According to HSE06, Zr₂AsP (R3m, rhombohedral) has a density of states within about 0.2 eV of the Fermi level of 0.119 states/eV per atom. At the HSE06 level, TiCu₂Al (F4̄3m, cubic) (at the lattice parameters of TiCu₂Ga) (remark: without LO-TO splitting) shows a top optical phonon of 352 cm-1. According to HISS, Ti₄Ni₄In₂BiSb (I4̄, tetragonal) has a hole mass (harmonic mean over directions) of 0.713 m_e, a shear modulus (Hill average) of 72.15 GPa, a Young's modulus (Hill average) of 185.1 GPa, a highest zone-centre vibration of the computed cell of 272.7 cm⁻¹, an energy of mixing from Ti2Ni2InSb and Ti2Ni2InBi in the I-42d structure of 0.803 meV/atom and a Poisson's ratio (Hill average) of 0.282. At the PBEsol level, ZnBeSe₂ (I4̄2d, tetragonal) (applied [110]–[001] shear of +3%) shows a lowest optical phonon at the zone centre (negative if imaginary) of 84.78 cm⁻¹, a mean electronic relative permittivity of 6.735 and a long-wavelength refractive index (mean over directions) of 2.595.